Relaxed structures from a DFT study of interstitial Zn at the Ga core of the perfect 60° dislocation in GaAs (F-43m)

They can include metastable forms and reference structures, such as a clean host or a free molecule. Learned potentials proposed many of the starting structures, and made any amorphous part.

The defect in the perfect supercell (As288Ga288Zn, charge +2), relaxed in r2SCAN:
577
Lattice="20.8284 -19.6372 0 20.8284 19.6372 0 0 0 16.0337" pbc="T T T"
As 20.833 -17.174 0
Ga 23.151 -16.361 0
As 16.202 -13.905 0
As 23.144 -13.908 0
Ga 18.517 -13.088 0
Ga 25.458 -13.094 0
As 11.572 -10.636 0
As 18.515 -10.636 0
As 25.454 -10.639 0
Ga 13.886 -9.818 0
Ga 20.828 -9.818 0
Ga 27.765 -9.825 0
As 13.886 -7.365 0
As 20.827 -7.364 0
As 27.757 -7.369 0
Ga 30.061 -6.552 0
Ga 9.261 -6.547 0
Ga 16.2 -6.547 0
Ga 23.138 -6.545 0
As 9.26 -4.093 0
As 16.2 -4.093 0
As 23.137 -4.091 0
As 30.048 -4.098 0
As 37.08 -4.072 0.001
Ga 4.641 -3.271 0
Ga 11.574 -3.276 0
Ga 18.512 -3.275 0
Ga 25.445 -3.268 0
Ga 32.313 -3.212 0.001
As 4.633 -0.818 0
As 11.572 -0.822 0
As 18.513 -0.82 0
As 25.448 -0.815 0
As 32.395 -0.781 0
As 39.348 -0.79 0
Ga 0.024 0.014 0
Ga 6.949 -0.002 0
Ga 13.886 -0.007 0
Ga 20.825 -0.001 0
Ga 27.755 0.011 0
Ga 34.712 0.026 0
As 13.886 2.449 0
As 6.944 2.452 0
As 20.827 2.454 0
As 27.766 2.461 0
As 34.714 2.47 0
Ga 9.259 3.264 0
Ga 16.2 3.261 0
Ga 23.139 3.273 0
Ga 30.077 3.282 0
Ga 37.033 3.282 0
As 9.252 5.721 0
As 16.202 5.72 0
As 23.142 5.727 0
As 30.084 5.732 0
Ga 11.568 6.52 0
Ga 18.517 6.532 0
Ga 25.456 6.546 0
Ga 32.398 6.55 0
As 11.548 8.987 0
As 18.523 8.991 0
As 25.458 9 0
Ga 13.885 9.673 0
Ga 20.84 9.81 0
Ga 27.773 9.819 0
As 13.886 12.221 0.001
As 20.84 12.267 0
As 27.774 12.273 0
Ga 16.285 13.033 0
Ga 23.158 13.092 0
As 23.151 15.546 0
Ga 18.657 16.416 0
Ga 19.68 -16.356 2.006
As 19.674 -13.905 2.005
As 26.613 -13.912 2.005
Ga 15.044 -13.088 2.005
Ga 21.989 -13.089 2.005
As 15.043 -10.636 2.004
As 21.985 -10.636 2.004
As 28.92 -10.644 2.005
Ga 10.415 -9.818 2.004
Ga 17.357 -9.818 2.004
Ga 24.298 -9.819 2.005
As 10.416 -7.365 2.004
As 17.357 -7.365 2.004
As 24.295 -7.365 2.005
As 31.207 -7.379 2.007
Ga 12.73 -6.547 2.004
Ga 19.669 -6.546 2.004
Ga 26.603 -6.545 2.007
As 5.79 -4.092 2.005
As 12.729 -4.094 2.004
As 19.669 -4.092 2.004
As 26.601 -4.091 2.005
As 33.532 -4.073 2.047
Ga 8.106 -3.275 2.004
Ga 15.043 -3.276 2.004
Ga 21.98 -3.272 2.005
Ga 28.902 -3.257 2.009
As 1.164 -0.814 2.006
As 8.102 -0.82 2.005
As 15.043 -0.822 2.004
As 21.982 -0.818 2.004
As 28.916 -0.809 2.005
As 35.873 -0.778 2.007
Ga 3.483 0.003 2.005
Ga 10.417 -0.006 2.004
Ga 17.356 -0.005 2.004
Ga 24.292 0.004 2.005
Ga 31.218 0.02 2.008
Ga 38.203 0.02 2.017
As 10.414 2.45 2.005
As 3.474 2.456 2.005
As 17.357 2.451 2.005
As 24.296 2.457 2.004
As 31.238 2.466 2.005
As 38.19 2.466 2.005
Ga 5.79 3.27 2.005
Ga 12.729 3.261 2.005
Ga 19.67 3.268 2.005
Ga 26.607 3.278 2.005
Ga 33.553 3.283 2.007
As 12.727 5.72 2.006
As 19.673 5.724 2.005
As 26.612 5.73 2.004
As 33.557 5.732 2.004
Ga 8.098 6.536 2.006
Ga 15.043 6.52 2.007
Ga 21.987 6.542 2.004
Ga 28.926 6.549 2.005
As 15.054 8.987 2.024
As 21.989 8.998 2.006
As 28.929 9.002 2.004
Ga 10.402 9.797 2.017
Ga 17.373 9.797 2.005
Ga 24.305 9.818 2.004
As 17.377 12.259 2.031
As 24.305 12.272 2.005
Ga 19.697 13.082 2.004
Ga 26.621 13.091 2.004
As 19.689 15.54 2.024
Ga 22.012 16.372 2.007
Ga 33.511 -6.605 2.074
Ga 35.912 -3.208 2.075
As 20.833 -17.178 4.01
Ga 23.149 -16.361 4.009
As 16.201 -13.905 4.009
As 23.144 -13.909 4.009
Ga 18.517 -13.088 4.009
Ga 25.458 -13.094 4.009
As 11.572 -10.635 4.008
As 18.515 -10.635 4.008
As 25.454 -10.639 4.009
Ga 13.887 -9.818 4.008
Ga 20.828 -9.818 4.009
Ga 27.765 -9.824 4.011
As 13.886 -7.365 4.008
As 20.826 -7.364 4.008
As 27.76 -7.367 4.01
Ga 30.067 -6.555 4.025
Ga 9.26 -6.547 4.008
Ga 16.2 -6.547 4.008
Ga 23.138 -6.545 4.009
As 9.26 -4.093 4.008
As 16.2 -4.093 4.008
As 23.137 -4.091 4.009
As 30.058 -4.097 4.009
As 37.046 -4.098 4.035
Ga 4.639 -3.271 4.009
Ga 11.574 -3.276 4.008
Ga 18.512 -3.275 4.008
Ga 25.445 -3.268 4.01
As 4.633 -0.818 4.009
As 11.572 -0.822 4.009
As 18.513 -0.82 4.009
As 25.45 -0.815 4.009
As 32.397 -0.79 4.009
As 39.351 -0.808 4.015
Ga 0.014 0.009 4.011
Ga 6.949 -0.002 4.009
Ga 13.886 -0.006 4.008
Ga 20.824 -0.001 4.009
Ga 27.758 0.01 4.012
Ga 34.717 0.021 4.025
As 13.885 2.45 4.009
As 6.944 2.452 4.009
As 20.827 2.454 4.009
As 27.766 2.46 4.009
As 34.714 2.467 4.01
Ga 9.258 3.265 4.009
Ga 16.199 3.263 4.009
Ga 23.139 3.274 4.009
Ga 30.077 3.282 4.01
Ga 37.032 3.283 4.012
As 9.255 5.722 4.009
As 16.202 5.721 4.012
As 23.142 5.728 4.009
As 30.084 5.732 4.009
Ga 11.568 6.53 4.011
Ga 18.516 6.536 4.01
Ga 25.456 6.547 4.009
Ga 32.398 6.55 4.009
As 11.566 8.99 4.015
As 18.519 8.994 4.014
As 25.458 9.001 4.009
Ga 13.876 9.797 4.021
Ga 20.835 9.814 4.009
Ga 27.773 9.819 4.009
As 13.899 12.259 4.036
As 20.836 12.271 4.014
As 27.774 12.273 4.009
Ga 16.209 13.085 4.023
Ga 23.153 13.091 4.01
As 23.151 15.545 4.013
Ga 18.532 16.382 4.021
Ga 32.328 -3.221 4.12
Ga 19.677 -16.358 6.013
As 19.673 -13.907 6.013
As 26.613 -13.912 6.013
Ga 15.044 -13.086 6.013
Ga 21.988 -13.09 6.013
As 15.044 -10.635 6.013
As 21.985 -10.637 6.013
As 28.923 -10.642 6.014
Ga 10.415 -9.818 6.013
Ga 17.358 -9.817 6.013
Ga 24.297 -9.82 6.013
As 10.416 -7.365 6.013
As 17.357 -7.364 6.013
As 24.295 -7.365 6.013
As 31.235 -7.371 6.018
Ga 33.541 -6.555 6.026
Ga 12.73 -6.547 6.013
Ga 19.67 -6.546 6.013
Ga 26.603 -6.546 6.015
As 5.79 -4.092 6.013
As 12.729 -4.093 6.013
As 19.669 -4.092 6.013
As 26.604 -4.091 6.013
As 33.567 -4.098 6.028
Ga 8.105 -3.274 6.013
Ga 15.043 -3.276 6.012
Ga 21.98 -3.272 6.013
Ga 28.908 -3.263 6.023
Ga 35.876 -3.254 6.026
As 1.163 -0.815 6.014
As 8.102 -0.82 6.013
As 15.042 -0.821 6.013
As 21.982 -0.818 6.013
As 28.921 -0.813 6.013
As 35.876 -0.808 6.018
Ga 3.48 0.002 6.013
Ga 10.417 -0.005 6.013
Ga 17.355 -0.005 6.013
Ga 24.292 0.004 6.013
Ga 31.227 0.017 6.023
Ga 38.193 0.014 6.018
As 3.474 2.455 6.013
As 10.414 2.45 6.013
As 17.357 2.451 6.013
As 24.296 2.457 6.013
As 31.24 2.465 6.013
As 38.189 2.462 6.014
Ga 5.789 3.271 6.013
Ga 12.728 3.264 6.013
Ga 19.669 3.269 6.013
Ga 26.607 3.278 6.013
Ga 33.554 3.284 6.016
As 12.728 5.721 6.014
As 19.672 5.725 6.014
As 26.613 5.73 6.013
As 33.557 5.734 6.013
Ga 8.098 6.539 6.014
Ga 15.041 6.533 6.015
Ga 21.985 6.544 6.013
Ga 28.926 6.549 6.013
As 15.045 8.992 6.017
As 21.987 9 6.014
As 28.929 9.002 6.013
Ga 10.405 9.808 6.018
Ga 17.358 9.81 6.014
Ga 24.303 9.818 6.013
As 17.363 12.269 6.02
As 24.304 12.273 6.014
Ga 19.679 13.093 6.015
Ga 26.619 13.091 6.013
As 19.68 15.547 6.017
Ga 21.997 16.37 6.015
As 20.832 -17.179 8.017
Ga 23.148 -16.362 8.017
As 16.201 -13.905 8.017
As 23.143 -13.909 8.017
Ga 18.517 -13.088 8.017
Ga 25.457 -13.094 8.017
As 11.572 -10.635 8.017
As 18.515 -10.636 8.017
As 25.454 -10.639 8.017
Ga 13.887 -9.817 8.017
Ga 20.828 -9.818 8.017
Ga 27.765 -9.822 8.017
As 13.886 -7.364 8.017
As 20.826 -7.364 8.017
As 27.764 -7.367 8.017
Ga 9.26 -6.547 8.017
Ga 16.2 -6.546 8.017
Ga 23.137 -6.545 8.017
Ga 30.071 -6.546 8.017
As 9.259 -4.093 8.017
As 16.199 -4.093 8.017
As 23.137 -4.091 8.017
As 30.078 -4.091 8.017
As 37.035 -4.09 8.017
Ga 4.636 -3.272 8.017
Ga 11.574 -3.276 8.017
Ga 18.512 -3.274 8.017
Ga 25.446 -3.268 8.017
Ga 32.382 -3.259 8.017
As 4.633 -0.818 8.017
As 11.572 -0.822 8.017
As 18.512 -0.82 8.017
As 25.451 -0.816 8.017
As 32.398 -0.81 8.017
As 39.349 -0.813 8.017
Ga 0.009 0.007 8.017
Ga 6.948 -0.002 8.017
Ga 13.886 -0.006 8.017
Ga 20.824 -0.001 8.017
Ga 27.759 0.009 8.017
Ga 34.71 0.015 8.017
As 13.885 2.45 8.017
As 6.944 2.452 8.017
As 20.826 2.454 8.017
As 27.767 2.46 8.017
As 34.715 2.463 8.017
Ga 9.258 3.267 8.017
Ga 16.199 3.265 8.017
Ga 23.138 3.274 8.017
Ga 30.078 3.282 8.017
Ga 37.03 3.282 8.017
As 9.256 5.723 8.017
As 16.201 5.722 8.017
As 23.142 5.728 8.017
As 30.084 5.733 8.017
Ga 11.569 6.535 8.017
Ga 18.514 6.539 8.017
Ga 25.455 6.547 8.017
Ga 32.399 6.551 8.017
As 11.569 8.993 8.017
As 18.516 8.997 8.017
As 25.458 9.001 8.017
Ga 13.88 9.808 8.017
Ga 20.831 9.817 8.017
Ga 27.772 9.819 8.017
As 13.887 12.267 8.017
As 20.833 12.273 8.017
As 27.773 12.273 8.017
Ga 16.199 13.092 8.017
Ga 23.15 13.093 8.017
As 23.149 15.547 8.017
Ga 18.523 16.373 8.017
Ga 19.677 -16.358 10.02
As 19.673 -13.907 10.021
As 26.613 -13.912 10.021
Ga 15.044 -13.086 10.02
Ga 21.988 -13.09 10.021
As 15.044 -10.635 10.021
As 21.985 -10.637 10.021
As 28.923 -10.642 10.02
Ga 10.415 -9.817 10.021
Ga 17.358 -9.817 10.021
Ga 24.297 -9.82 10.02
As 10.416 -7.364 10.021
As 17.357 -7.364 10.021
As 24.295 -7.365 10.021
As 31.235 -7.372 10.016
Ga 33.541 -6.556 10.008
Ga 12.73 -6.547 10.021
Ga 19.669 -6.546 10.021
Ga 26.603 -6.546 10.018
As 5.79 -4.092 10.02
As 12.729 -4.093 10.021
As 19.669 -4.092 10.021
As 26.604 -4.091 10.021
As 33.567 -4.098 10.006
Ga 8.105 -3.274 10.021
Ga 15.043 -3.276 10.021
Ga 21.98 -3.272 10.021
Ga 28.908 -3.263 10.011
Ga 35.876 -3.254 10.008
As 1.163 -0.815 10.02
As 8.102 -0.82 10.021
As 15.042 -0.821 10.021
As 21.982 -0.818 10.021
As 28.921 -0.813 10.02
As 35.876 -0.808 10.016
Ga 3.48 0.002 10.02
Ga 10.417 -0.005 10.021
Ga 17.355 -0.004 10.021
Ga 24.292 0.004 10.02
Ga 31.227 0.017 10.011
Ga 38.193 0.014 10.015
As 3.474 2.455 10.021
As 10.415 2.45 10.021
As 17.356 2.451 10.021
As 24.296 2.457 10.021
As 31.24 2.465 10.021
As 38.189 2.462 10.02
Ga 5.789 3.271 10.021
Ga 12.728 3.264 10.021
Ga 19.669 3.269 10.021
Ga 26.607 3.278 10.02
Ga 33.554 3.284 10.018
As 12.728 5.721 10.02
As 19.672 5.725 10.02
As 26.613 5.73 10.021
As 33.557 5.733 10.021
Ga 8.098 6.539 10.02
Ga 15.041 6.533 10.018
Ga 21.985 6.544 10.021
Ga 28.926 6.55 10.021
As 15.045 8.992 10.016
As 21.987 9 10.02
As 28.929 9.002 10.021
Ga 10.405 9.807 10.015
Ga 17.358 9.81 10.019
Ga 24.303 9.818 10.021
As 17.364 12.269 10.014
As 24.303 12.273 10.02
Ga 19.68 13.093 10.019
Ga 26.619 13.091 10.021
As 19.68 15.547 10.016
Ga 21.997 16.37 10.019
Ga 32.326 -3.219 11.912
As 20.833 -17.178 12.024
Ga 23.149 -16.361 12.025
As 16.201 -13.905 12.025
As 23.144 -13.909 12.025
Ga 18.517 -13.088 12.024
Ga 25.458 -13.094 12.024
As 11.572 -10.635 12.025
As 18.515 -10.636 12.025
As 25.454 -10.639 12.025
Ga 13.887 -9.817 12.025
Ga 20.828 -9.818 12.025
Ga 27.765 -9.824 12.022
As 13.886 -7.365 12.025
As 20.826 -7.364 12.025
As 27.76 -7.368 12.024
Ga 30.067 -6.555 12.009
Ga 9.26 -6.547 12.025
Ga 16.2 -6.547 12.025
Ga 23.137 -6.545 12.024
As 9.259 -4.093 12.025
As 16.2 -4.093 12.025
As 23.137 -4.091 12.025
As 30.058 -4.097 12.025
As 37.047 -4.098 11.998
Ga 4.639 -3.271 12.024
Ga 11.574 -3.276 12.025
Ga 18.512 -3.275 12.025
Ga 25.445 -3.268 12.023
As 4.633 -0.818 12.024
As 11.572 -0.822 12.025
As 18.513 -0.82 12.025
As 25.45 -0.816 12.025
As 32.397 -0.789 12.025
As 39.351 -0.809 12.019
Ga 0.014 0.009 12.023
Ga 6.949 -0.002 12.025
Ga 13.886 -0.006 12.025
Ga 20.824 -0.001 12.025
Ga 27.758 0.01 12.021
Ga 34.717 0.021 12.008
As 13.885 2.45 12.025
As 6.944 2.452 12.025
As 20.826 2.454 12.025
As 27.766 2.46 12.025
As 34.714 2.467 12.024
Ga 9.258 3.265 12.025
Ga 16.199 3.263 12.025
Ga 23.139 3.274 12.025
Ga 30.077 3.282 12.023
Ga 37.032 3.283 12.022
As 9.255 5.722 12.024
As 16.202 5.721 12.021
As 23.142 5.728 12.024
As 30.084 5.733 12.025
Ga 11.568 6.53 12.023
Ga 18.516 6.536 12.024
Ga 25.455 6.547 12.025
Ga 32.398 6.55 12.024
As 11.566 8.99 12.019
As 18.519 8.994 12.02
As 25.458 9.001 12.025
Ga 13.876 9.796 12.012
Ga 20.835 9.814 12.024
Ga 27.773 9.819 12.025
As 13.899 12.258 11.998
As 20.836 12.271 12.02
As 27.774 12.273 12.025
Ga 16.209 13.085 12.011
Ga 23.153 13.091 12.024
As 23.151 15.546 12.021
Ga 18.532 16.382 12.012
Ga 19.68 -16.356 14.028
As 19.674 -13.905 14.029
As 26.613 -13.912 14.029
Ga 15.044 -13.088 14.029
Ga 21.989 -13.09 14.029
As 15.043 -10.636 14.03
As 21.985 -10.636 14.03
As 28.92 -10.644 14.028
Ga 10.415 -9.818 14.029
Ga 17.358 -9.818 14.029
Ga 24.298 -9.82 14.029
As 10.416 -7.365 14.029
As 17.357 -7.365 14.03
As 24.295 -7.365 14.029
As 31.207 -7.379 14.028
Ga 33.512 -6.605 13.959
Ga 12.73 -6.547 14.03
Ga 19.669 -6.546 14.03
Ga 26.603 -6.545 14.027
As 5.79 -4.092 14.029
As 12.729 -4.093 14.029
As 19.669 -4.092 14.03
As 26.601 -4.091 14.028
As 33.53 -4.072 13.986
Ga 8.106 -3.275 14.029
Ga 15.043 -3.276 14.03
Ga 21.98 -3.272 14.029
Ga 28.901 -3.257 14.026
Ga 35.913 -3.209 13.959
As 1.164 -0.814 14.028
As 8.102 -0.82 14.029
As 15.043 -0.822 14.03
As 21.982 -0.818 14.029
As 28.916 -0.809 14.029
As 35.873 -0.78 14.027
Ga 3.483 0.003 14.029
Ga 10.417 -0.006 14.029
Ga 17.356 -0.005 14.03
Ga 24.291 0.004 14.028
Ga 31.218 0.02 14.026
Ga 38.202 0.019 14.016
As 10.414 2.45 14.029
As 3.475 2.456 14.029
As 17.357 2.451 14.029
As 24.296 2.457 14.029
As 31.238 2.467 14.029
As 38.19 2.466 14.028
Ga 5.79 3.27 14.029
Ga 12.729 3.261 14.029
Ga 19.67 3.268 14.029
Ga 26.607 3.278 14.028
Ga 33.553 3.283 14.027
As 12.727 5.72 14.028
As 19.673 5.724 14.028
As 26.612 5.73 14.029
As 33.557 5.733 14.029
Ga 8.098 6.536 14.028
Ga 15.043 6.52 14.027
Ga 21.987 6.542 14.029
Ga 28.926 6.549 14.029
As 15.054 8.987 14.01
As 21.989 8.998 14.028
As 28.929 9.002 14.029
Ga 10.402 9.797 14.016
Ga 17.373 9.797 14.029
Ga 24.305 9.818 14.029
As 17.377 12.259 14.003
As 24.305 12.272 14.028
Ga 19.697 13.082 14.029
Ga 26.621 13.091 14.029
As 19.689 15.54 14.01
Ga 22.012 16.372 14.027
Zn 34.718 -4.907 16.031
